[rev-vdW-DF2] RuOF adsorbed on the Ru(0001) surface precovered with 13.8 × 10^14 Zn atoms/cm², 1.02 nm² cell: Bader charge on the adsorbate (net) = -1.28 e, adsorption-induced work function shift Δφ = 0.44 eV, upper end of the adsorbate's harmonic vibrational spectrum = 497 cm^-1
[r²SCAN+rVV10] Si(nPr)Cl3 adsorbed on Mo(110), with half a layer of O in threefold hollows (2×1), coverage 0.89 per nm², intact (remark: at best metastable, as a reacted form is lower in r2SCAN+rVV10): Bader charge on the adsorbate (net, positive for electron loss) = 0.01 e, ΔWF on adsorption = -0.47 eV